GGA-PBEsol run on AlSc5N6 [P2/m, #10] (remark: without LO-TO splitting) finished: highest Γ-point phonon frequency = 680 1/cm
rVV10 run on ordered WSe1.25Te0.75 [P3m1, #156], uniaxial strain ∥ [1-100]: +3% (remark: without LO-TO splitting) finished: highest Γ-point phonon frequency = 276 1/cm
PET-MAD-S 1.6 (machine-learned potential) run on In3CuAgLa [P-6m2, #187] (remark: without LO-TO splitting) finished: highest Γ-point phonon frequency = 218 1/cm
GGA-PBEsol run on Ni4ZnCuAl2 [Cmmm] (remark: without LO-TO splitting) finished: highest Γ-point phonon frequency = 353 1/cm